Calculated properties

Task: estimate the r2SCAN result for a substitutional W impurity at the Nb site (site 2 of 2) in Zr3TaNb2N6 in #156 (substituted fraction x = 1/8).
Answer: a 3.058 Å, c 16.71 Å, average distance from the dopant site to its 6 nearest neighbors 2.201 Å and ΔV_atom/V_atom -0.246 %